ωB97M-V//ωB97X-D3(BJ) predicts that gas-phase silyl group transfer between MoCl5 and SiHCl3 producing Mo(SiCl3)Cl4 and HCl (remark: not checked against measurements) has a Δ‡H at 298 K (doublet PES, referenced to separated reactants) of 106.1 kJ mol⁻¹.

r2SCAN-D4//PBE0-D3(BJ) gives the gas-phase reaction SnCl3(O2CH) → SnHCl3 + CO2 (remark: not checked against measurements) a one-step enthalpy of the transition state relative to the reactants at 298 K of 152.8 kJ mol⁻¹.

ωB97M-V//PBE0-D3(BJ) predicts that the gas-phase reaction PdCp(allyl) + H2O → PdCp(OH) + propene (remark: not checked against measurements; the saddle lies below the separated products; the products need a change of spin; the barrier from the reactants' complex may be much higher) has a ΔH^‡ at 298 K for one step, referenced to isolated reactants of 103.7 kJ mol⁻¹, a ΔG^‡ at 298 K, 1 bar for one step, referenced to isolated reactants of 148 kJ mol⁻¹, a ΔG^‡ at 500 K, 1 bar for one step, referenced to isolated reactants of 179 kJ mol⁻¹ and a ΔG^‡ at 700 K, 1 bar for one step, referenced to isolated reactants of 209 kJ mol⁻¹.

ωB97M(2)//PBE0-D3(BJ) gives the gas-phase reaction Zn(NHtBu)2 → Zn(NH2)(NHtBu) + Me2C=CH2 (remark: not checked against measurements) a one-step enthalpy of the transition state relative to the reactants at 298 K of 274.8 kJ mol⁻¹.

ωB97M(2)//PBE0-D3(BJ) gives the gas-phase reaction Zr(OiPr)4 → Zr(OH)(OiPr)3 + propene (remark: not checked against measurements) a one-step enthalpy of the transition state relative to the reactants at 298 K of 268.2 kJ mol⁻¹.

ωB97M(2)//PBE0-D3(BJ) predicts that the gas-phase reaction Cu(acac)2 + H2 → CuH(acac) + Hacac (acac: acetylacetonato) (remark: not checked against measurements; the saddle lies below the separated products; oxidative addition wasn't searched) has a ΔH^‡ at 298 K for one step, referenced to isolated reactants of 132.5 kJ mol⁻¹.

optB88-vdW//PBE0-D3(BJ) predicts that the gas-phase reaction AlHBr2 → AlBr + HBr (remark: the same calculation in ωB97M-V missed its lab check on main-group barriers) has an Eyring activation enthalpy at 298 K (single step) of 226.4 kJ mol⁻¹.

PBE0-D3(BJ)//ωB97X-D3(BJ) predicts that the gas-phase abstraction Si(CH3)3(N(CH3)2) + CH3 → Si(CH2)(CH3)2(N(CH3)2) + CH4 (remark: the same calculation in ωB97M-V missed its lab check on activation energies) has a Δ‡H at 298 K (doublet PES, referenced to separated reactants) of 34.8 kJ mol⁻¹.

ωB97M-V gives the gas-phase reaction CoCl2(tmeda) + H2 → CoHCl(tmeda) + HCl (tmeda: tetramethylethylenediamine) (remark: not checked against measurements; the saddle lies below the separated products; oxidative addition wasn't searched) a ΔH^‡ at 298 K for one step, referenced to isolated reactants of 123.7 kJ mol⁻¹, a ΔG^‡ at 298 K, 1 bar for one step, referenced to isolated reactants of 158 kJ mol⁻¹, a ΔG^‡ at 500 K, 1 bar for one step, referenced to isolated reactants of 182 kJ mol⁻¹, a ΔG^‡ at 700 K, 1 bar for one step, referenced to isolated reactants of 207 kJ mol⁻¹ and a S(TS) − ΣS(separated reactants) at 298 K and 1 bar, one step of -115 J/(mol K).

PBE0-D3(BJ)//ωB97X-D3(BJ) gives the gas-phase protolysis IrF6 + (CH3)3CNH2 → Ir((CH3)3CNH)F5 + HF (remark: the same calculation in ωB97M-V missed its lab check on activation energies; strong spin-orbit coupling is left out) a Δ‡H at 298 K (doublet PES, referenced to separated reactants) of 45.6 kJ mol⁻¹.

r2SCAN-D4//ωB97X-D3(BJ) gives Pt(CH2CHCH2)2 + Si2H6 → Pt(CH2CHCH2)2(SiH3)2 (gas phase, oxidative addition) (remark: the same calculation in ωB97M-V missed its lab check on activation energies) a ΔH‡ (298 K, singlet path, vs. separated reactants) of 35.7 kJ mol⁻¹.

ωB97M-V//PBE0-D3(BJ) gives the gas-phase reaction Sn(iPr)(NMe2)3 + H2O → Sn(NMe2)3(OH) + C3H8 (remark: not checked against measurements; the barrier from the reactants' complex may be much higher) a ΔH^‡ at 298 K for one step, referenced to isolated reactants of 140.8 kJ mol⁻¹, a ΔG^‡ at 298 K, 1 bar for one step, referenced to isolated reactants of 186 kJ mol⁻¹, a ΔG^‡ at 500 K, 1 bar for one step, referenced to isolated reactants of 216 kJ mol⁻¹ and a ΔG^‡ at 700 K, 1 bar for one step, referenced to isolated reactants of 246 kJ mol⁻¹.